Computed values

With DFT (r2SCAN), we obtain for Ti₄UN₄ (I4/m) a cell volume per atom of 11.7 Å^3/atom.

Calculations on Cd₂Ge₂As₃P (C2) with r2SCAN+rVV10 yield a cell volume per atom of 24.2 Å^3/atom.

Calculations on Hf₂YN₃ (P3̄m1) with DFT (r2SCAN) yield a cell volume per atom of 12.4 Å^3/atom.

With DFT (r2SCAN), we obtain for SnNbTi₂ (Cmcm) a cell volume per atom of 18.0 Å^3/atom.

With hybrid DFT (HSE06), we obtain for Sr17Cu18AgP18 (C2) a cell volume per atom of 20.7 Å^3/atom.

With r2SCAN+rVV10, we obtain for Sn₃La₅ (P6₃/mcm) a cell volume per atom of 34.2 Å^3/atom.

With DFT (PBEsol), we obtain for Ca3Ni2Ge3 (Cmcm) a cell volume per atom of 19.3 Å^3/atom.

With DFT (r2SCAN), we obtain for Pt₂Gd₅Sb (I4/mcm) a cell volume per atom of 26.6 Å^3/atom.